Simulation summary

1. β-Si3N4(0001) surface terminated with 6.0 OH nm⁻² and 6.0 NH nm⁻², reaction O-H* + HfCp2Me2 → O-Hf(C5H5)2Me* + CH4 (HfCp2Me2 = bis(cyclopentadienyl)dimethylhafnium), cell footprint 1.50 nm², gas pressure set to 10 Pa: transition-state theory on r2SCAN+rVV10 (remark: this method missed its lab check on sticking probabilities; the slab has a lower form) Arrhenius activation energy of the reaction from the adsorbed state at 250 °C 0.36 eV, log10 A (s⁻¹), reaction from the adsorbed state, 250 °C 12.0, decadic logarithm of the rate coefficient in s⁻¹ for reaction out of the adsorbed state at 250 °C 8.5, base-10 logarithm of the reverse rate coefficient in s⁻¹ at 250 °C -10.8, log10 of the reactive sticking coefficient at 250 °C -3.6
2. methylated a-SiO2 slab modeling SiOCH, bearing 2.8 Si-CH3 groups and 1.4 OH groups per nm², reaction O-H* + Si(OH)(OtBu)3 → O-Si(OH)(OtBu)2* + tBuOH (Si(OH)(OtBu)3 = tris(tert-butoxy)(hydroxy)silane), cell footprint 1.45 nm², gas pressure set to 10 Pa: transition-state theory on HSE06-D3(BJ)//r2SCAN+rVV10 (remark: r2SCAN+rVV10 missed its lab check on sticking probabilities; one patch of a glass that a learned potential made; the slab may have a lower form) Arrhenius activation energy of the reaction from the adsorbed state at 250 °C 1.21 eV, decadic logarithm of the rate coefficient in s⁻¹ for reaction out of the adsorbed state at 250 °C 0.1, base-10 logarithm of the reverse rate coefficient in s⁻¹ at 250 °C 0.3, log10 of the reactive sticking coefficient at 250 °C -9.4
3. clean W(110), reaction Hf(NMe2)4 → C8H23HfN4* + H* (by C-H scission; Hf(NMe2)4 = tetrakis(dimethylamido)hafnium) at a full inhibitor layer of butanoic acid (bound by nPrCOOH → C4H7O* + O* + ½ H2; 4.0 per nm²), less one molecule per cell,, cell footprint 1.48 nm², gas pressure set to 10 Pa: transition-state theory on rev-vdW-DF2//r2SCAN+rVV10 (remark: not checked against measurements; with estimated vibrations) Arrhenius activation energy of the reaction from the adsorbed state at 250 °C 0.27 eV, decadic logarithm of the rate coefficient in s⁻¹ for reaction out of the adsorbed state at 250 °C 5.9, base-10 logarithm of the reverse rate coefficient in s⁻¹ at 250 °C 7.2, log10 of the reactive sticking coefficient at 250 °C -3.8
4. amorphous Al2O3 with 7.2 OH per 100 Å² of surface, reaction [C6H5S]* + MoO2Cl2 → Cl* + [C6H5S]MoO2Cl at a full inhibitor layer of benzenethiol (bound by PhSH + OH* → C6H5S* + H2O; 2.7 per nm²), cell footprint 1.11 nm², gas pressure set to 10 Pa: transition-state theory on optB88-vdW//r2SCAN+rVV10 (remark: not checked against measurements; from a constrained structure, not a true saddle; one patch of a glass that a learned potential made; the slab has a lower form; with estimated vibrations) Arrhenius activation energy of the reaction from the adsorbed state at 400 °C 0.28 eV, decadic logarithm of the rate coefficient in s⁻¹ for reaction out of the adsorbed state at 400 °C 11.1, base-10 logarithm of the reverse rate coefficient in s⁻¹ at 400 °C 9.3, log10 of the reactive sticking coefficient at 400 °C 0.0
5. clean Ru(0001), reaction HfCp(OMe)3 → C8H13HfO3* + H* (by C-H scission; HfCp(OMe)3 = (cyclopentadienyl)trimethoxohafnium) at a full inhibitor layer of bis(dimethylamino)dimethylsilane (bound by SiMe2(NMe2)2 → SiC6H17N2* + ½ H2; 1.9 per nm²), cell footprint 1.57 nm², gas pressure set to 10 Pa: transition-state theory on rev-vdW-DF2//r2SCAN+rVV10 (remark: not checked against measurements; an unconfirmed saddle; with estimated vibrations) Arrhenius activation energy of the reaction from the adsorbed state at 250 °C 0.93 eV, decadic logarithm of the rate coefficient in s⁻¹ for reaction out of the adsorbed state at 250 °C -0.6, base-10 logarithm of the reverse rate coefficient in s⁻¹ at 250 °C 8.5, log10 of the reactive sticking coefficient at 250 °C -14.2